DFT results

Within r²SCAN, cubic ZrN (#225) (pure shear stress on the (111) plane in the [11-2] direction) (remark: this method missed its lab check; in r2SCAN an instability sets in before the peak) is found to have a τ_ideal (true shear stress, first peak) of 40.9 GPa and a theoretical strength as a fraction of the shear modulus (τ_th/μ) of 0.238. An ordered alloy with Al on 1 of 16 Si sites in Si (#227) (cell formula Si15Al, SG F-43m, charge 0, shear plane (111), shear direction [11-2], other σ_ij = 0) was studied in r²SCAN (remark: not checked against measurements; earlier instabilities weren't tested), where its τ_ideal (true shear stress, first peak) equals 8.21 GPa, its γ_eng at τ_peak equals 31.5 % and its relative change in ideal shear strength τ_max vs. the pure host equals -13.1 %.